When Ag2Hg2CdTe4 (I-42m) is calculated with r2SCAN+rVV10, the net moment is 0.00 μB/atom. We ran HSE06 on Ta₂VO₆ (P4₂/mnm) and found that its net moment is 0.00 μB/atom. We ran r2SCAN+rVV10 on NaGe₃P₃ (Pmc2₁) and found that its net moment is 0.00 μB/atom. We ran r2SCAN+U on AgPb₂Cu₂V₃O₁₂ (I4₁/a) (remark: the magnetic order is undecided) and found that its net moment is 0.00 μB/atom. We ran r2SCAN on Pt₅Si₃ (C2/m) and found that its net moment is 0.00 μB/atom. We ran r2SCAN+rVV10 on LiSb2Se4 (Fd-3m) and found that its net moment is 0.00 μB/atom. We ran r2SCAN on FeCoB₂ (Pmn2₁) and found that its net moment is 0.33 μB/atom. We ran HSE06 on Ta₂Ru₄ZnSn (P4/mmm) and found that its net moment is 0.00 μB/atom. When Bi4WO8Te (Pnc2) is calculated with r2SCAN, the net moment is 0.00 μB/atom. When samarium orthotantalate (Cmc2₁) is calculated with r2SCAN (remark: 4f moments left out), the net moment is 0.00 μB/atom. We ran r2SCAN on LiLuTi₂O₆ (Pnma) and found that its net moment is 0.00 μB/atom. When SrPt₂As₂ (I4/mmm) is calculated with r2SCAN, the net moment is 0.00 μB/atom. We ran r2SCAN+rVV10 on ZnSnGe₄As₂ (P4̄m2) and found that its net moment is 0.00 μB/atom. When PbSn₂S₆ (P3̄1m) is calculated with HSE06+D3, the net moment is 0.00 μB/atom. When Hf₅AuBi₂ (I4/mcm) is calculated with r2SCAN+rVV10, the net moment is 0.00 μB/atom. We ran r2SCAN on HgTe5 (P3221) and found that its net moment is 0.00 μB/atom. We ran r2SCAN on Fe9Te8 (Fm-3m) (remark: the magnetic order is undecided) and found that its net moment is 0.00 μB/atom. When Cu3Al4Si4 (Ibam) is calculated with r2SCAN, the net moment is 0.00 μB/atom. We ran r2SCAN on calcite-type titanium(III) borate (R3̄c) and found that its net moment is 0.20 μB/atom. We ran HSE06 on Si₃F₁₀ (P2₁) and found that its net moment is 0.00 μB/atom. We ran HSE06 on Ba₂HfTiO₆ (Fm3̄m) and found that its net moment is 0.00 μB/atom. We ran PBEsol on NaBaMgGaSe₄ (I4̄) and found that its net moment is 0.00 μB/atom. When Li₂Zn₃Ge₃O₄N₄ (P222₁) is calculated with HSE06, the net moment is 0.00 μB/atom. We ran r2SCAN on HfTa₃Ge₄As₃Se (P4mm) and found that its net moment is 0.00 μB/atom. We ran r2SCAN on TiV₂W (Fm3̄m) and found that its net moment is 0.69 μB/atom. When ZnIn₅N₆ (P31m) is calculated with r2SCAN+rVV10, the net moment is 0.00 μB/atom. When Sc2VMoC4 (P63/mmc) is calculated with r2SCAN, the net moment is 0.00 μB/atom. When VTeCl3OF4 (Cm) is calculated with r2SCAN+rVV10, the net moment is 0.00 μB/atom. We ran r2SCAN on Sn₁₃O₂₄ (P4₂/m) and found that its net moment is 0.00 μB/atom. When Mg₁₀N (P3̄m1) is calculated with r2SCAN, the net moment is 0.00 μB/atom. We ran r2SCAN+rVV10 on magnesium tin nitride (Pmc2₁) and found that its net moment is 0.00 μB/atom. When In₃S₄ (Fd3̄m) is calculated with r2SCAN+rVV10, the net moment is 0.00 μB/atom.